Simulation summary

Task: estimate the PBE+D3(BJ) result for a sheet of HfSnS2Se2 (Cm) (1 layer) (remark: doubtful).
Answer: workfunction 6.01 eV

Q: What does PBE give for the Mo2WTa2 (010) surface (Cm) (slab thickness = 6.8 Å)?
A: The workfunction is 4.67 eV.

Task: estimate the PBE result for the TiO (10-10) surface (P-62m) (slab thickness = 7.3 Å).
Answer: workfunction 3.52 eV
When TiO (phase not stated) is measured, the work function is 4.7 eV (photoemission spectroscopy).

Q: What does PBE give for a freestanding sheet of MoW3Te7Se (Pm) (layer count 1) (remark: doubtful)?
A: The workfunction is 4.31 eV.

Task: estimate the PBEsol result for the (001) surface of CoWP (Pnma) (6.7 Å film).
Answer: workfunction 4.34 eV

Task: estimate the PBEsol result for the NbP (11-20) surface (P-6m2) (slab thickness = 6.7 Å).
Answer: workfunction 3.97 eV

Q: What does PBE give for the hcp Cu (0001) surface (slab thickness = 10.6 Å)?
A: The workfunction is 4.74 eV.
Experimentally, Cu (Fm-3m) has a work function of 4.7 eV (photoelectric).

Q: What does r2SCAN give for the AlCrTiC (10-10) surface (P-3m1) (slab thickness = 7.7 Å) (remark: doubtful)?
A: The workfunction is 3.89 eV.